## the gas-phase addition WOCl4 + H2 → WH(OH)Cl4
ωB97X-D3(BJ) results
reaction entropy ΔS_r (298 K, 1 bar): -108.8 J/(mol K)
reaction zero-point energy change ΔE_ZPE: 25.9 kJ/mol

## ligand-exchange channel of the gas-phase TiI4 + SiH3N(CH3)2 reaction leading to Ti(N(CH3)2)I3 + SiH3I
ωB97X-D3(BJ) results
reaction entropy ΔS_r (298 K, 1 bar): 10.7 J/(mol K)
reaction zero-point energy change ΔE_ZPE: -1.5 kJ/mol

## homogeneous gas reaction VOCl3 + CH3OH → V(CH3O)(OH)Cl3 (addition route)
ωB97X-D3(BJ) results
reaction entropy ΔS_r (298 K, 1 bar): -151.1 J/(mol K)
reaction zero-point energy change ΔE_ZPE: 3.3 kJ/mol

## gas-phase reaction HN(CH3)2 + Si(NH2)(OSiH3)3 → NH3 + Si(OSiH3)3(N(CH3)2), second reactant: a molecular model of an amino group on oxide; surface modeled: silicon oxynitride
ωB97X-D3(BJ) results
reaction entropy ΔS_r (298 K, 1 bar): -25.3 J/(mol K)
reaction zero-point energy change ΔE_ZPE: -3.5 kJ/mol

## gas-phase reaction RuCp2 + SiCl(OSiH3)3 → RuCpCl + Si(OSiH3)3(cyclo[CHCHCHCHCH]), second reactant: a molecular model of a chloride; surface modeled: silica
ωB97X-D3(BJ) results
reaction entropy ΔS_r (298 K, 1 bar): 35.8 J/(mol K)
reaction zero-point energy change ΔE_ZPE: -3.0 kJ/mol

## the gas-phase protolysis MoOCl4 + HN(CH3)2 → MoO(N(CH3)2)Cl3 + HCl
ωB97X-D3(BJ) results
reaction entropy ΔS_r (298 K, 1 bar): -9.5 J/(mol K)
reaction zero-point energy change ΔE_ZPE: -12.4 kJ/mol

## the gas-phase protolysis TaBr5 + HCl → TaBr4Cl + HBr
ωB97X-D3(BJ) results
reaction entropy ΔS_r (298 K, 1 bar): 8.4 J/(mol K)
reaction zero-point energy change ΔE_ZPE: -0.6 kJ/mol

## gas-phase formation of MoO(CH3)Cl2 and Al(CH3)2Cl from MoOCl3 and Al(CH3)3 via ligand exchange
ωB97X-D3(BJ) results
reaction entropy ΔS_r (298 K, 1 bar): -2.1 J/(mol K)
reaction zero-point energy change ΔE_ZPE: 3.8 kJ/mol

## the gas-phase ligand exchange PtCl2(CO)2 + AlH3 → PtHCl(CO)2 + AlH2Cl
ωB97X-D3(BJ) results
reaction entropy ΔS_r (298 K, 1 bar): 27.5 J/(mol K)
reaction zero-point energy change ΔE_ZPE: 6.8 kJ/mol

## the gas-phase ligand exchange NbBr5 + Al(CH3)3 → Nb(CH3)Br4 + Al(CH3)2Br
ωB97X-D3(BJ) results
reaction entropy ΔS_r (298 K, 1 bar): 15.7 J/(mol K)
reaction zero-point energy change ΔE_ZPE: 3.6 kJ/mol

## gas-phase reaction HfCpCl3 + cyclo[CH2SiH2CH2SiH2] → Hf(CH2SiH2CH2SiH2Cl)CpCl2, second reactant: a molecular model of a carbosilane ring of two Si; surface modeled: a low-k organosilicate
ωB97X-D3(BJ) results
reaction entropy ΔS_r (298 K, 1 bar): -174.8 J/(mol K)
reaction zero-point energy change ΔE_ZPE: 3.9 kJ/mol

## gas-phase reaction Hf(CH3O)3Cp + HOSiH2OSiH2OH → Hf(OSiH2OSiH2OH)(CH3O)3 + CpH, second reactant: a molecular model of a pair of neighbouring silanols; surface modeled: silica
ωB97X-D3(BJ) results
remark: the new group bends back onto the metal, which a surface may not allow
reaction entropy ΔS_r (298 K, 1 bar): -34.0 J/(mol K)
reaction zero-point energy change ΔE_ZPE: 1.2 kJ/mol